Calculated properties

scandium aluminum nitride Sc$_{5}$AlN$_{6}$ [C2/m, monoclinic] by PET-MAD-S 1.6 (machine-learned potential) -> formation energy -2.05 eV/atom
PdNiGeSi [Pm] by PET-OMat-S (machine-learned potential) -> formation energy -0.40 eV/atom
Ruddlesden-Popper Ba2PbO4 [I4/mmm] by DFT (PBE) -> formation energy -1.97 eV/atom
Cr$_{5}$BSi$_{3}$ [P6$_{3}$/mcm, hexagonal] by DFT (PBE) -> formation energy -0.33 eV/atom
vanadium rhenium selenide VReSe$_{4}$ [P$\bar{6}$m2, hexagonal] by revPBE (remark: doubtful: it includes the strain energy of another functional's geometry) -> formation energy -0.31 eV/atom
cesium rubidium lead bromide CsRbPb$_{2}$Br$_{6}$ [P4/mmm, tetragonal] by PBE+D3(BJ) (remark: doubtful: it includes the strain energy of another functional's geometry) -> formation energy -1.47 eV/atom
WNbCSi [R3m, rhombohedral] by DFT (PBE) -> formation energy -0.17 eV/atom
ZrTa3Si4 [Pmm2] by DFT (LDA) (remark: doubtful: it relaxed to a cell whose proportions differ from the given one's by over 8%) -> formation energy -0.37 eV/atom